NbNiAs(100) (space group #62), 6.2-Å-thick slab | HISS | work function: 4.98 eV
K2SeSO8 (space group P1) | DFT-PBEsol | formation energy from the elements: -1.30 eV/atom
Li3TaO4 (space group I-43m), neutral Li vacancy, 32-atom cell | DFT-r2SCAN | M_tot per cell: 1 Bohr magnetons | maximum local spin moment: 0.141 Bohr magnetons
LaCuIn (space group #157), point defect Sn_In, substitution level 1/9 | BLYP | density of electronic states g(E) within roughly 0.4 eV on either side of the Fermi level: 0.676 states/eV per atom
GeSb2SeTe3 (space group Pm), P substituting for Se (3-fold site), 1 in 4 | DFT (LDA) (remark: doubtful: it includes the strain energy of another functional's geometry) | energy of substitution: 0.91 eV
Ca3Mg2Ag (space group #123), point defect Mn_Mg, substitution level 1/8 | vdW-DF-cx | density of electronic states g(E) within roughly 0.4 eV on either side of the Fermi level: 0.806 states/eV per atom | near-EF spin polarization: -7.91 % | M_tot per cell: 4.154 Bohr magnetons | maximum local spin moment: 4.210 Bohr magnetons
Na4Ag2ICl5 (space group C2/m) | MACE-MPA-0 (machine-learned potential) | average volume per atom: 24.6 Å³/atom
Ti4Mo5 (space group #139) | DFT-PBEsol | density of electronic states g(E) within roughly 0.4 eV on either side of the Fermi level: 1.123 states/eV per atom